[PBEsol] Cd2Zn3SeSTe3 in Cm: mixing energy relative to Cd2Zn3S2Te3 and Cd2Zn3Se2Te3 in the R3m structure = -0.296 meV/atom